Calculations on a C atom (in CF2; bonded to 2 F, and to F and Si of the surface) of reacted CF2 (turned into CF3 (with F from the slab, on Si)) on α-cristobalite SiO2(101) with 4.9 F per nm² (coverage 0.61 per nm²) with HSE06 ΔSCF on r2SCAN+rVV10 geometries (remark: not checked against measurements; other products may be lower) yield a C 1s chemical shift referenced to the carbon atom bonded to 2 F in the free CF$_2$ molecule of -0.73 eV.